Crystal; Symmetry; Theory; Computed excess of the least direct gap over the band gap in TASK [eV]
chalcopyrite CdSiAs2; I-42d; TASK; 0.00